Simulation summary

Compound & System & Theory & Remark & Net s spin on the atom (in its PAW sphere) [electrons] & Net p spin on the atom (in its PAW sphere) [electrons] \\
\hline
amorphous mixed oxide of indium, gallium and zinc in the atomic proportions 1:3:6 & O atom (neighbours Ga at 1.86 Å (which has 4 O), Ga at 1.93 Å (3 O), Zn at 1.93 Å (4 O); 2.73 Å from the defect) at an O vacancy (charge +1; the missing O was bonded to 2 Ga and 1 Zn; nearest metals Ga at 1.7 Å, Zn at 2.6 Å, Zn at 3.1 Å, Ga at 3.2 Å and Zn at 3.5 Å) & HSE06 on r2SCAN geometries & a learned potential made the glass; this form is never the stable one in HSE06 & 0.009 & 0.037 \\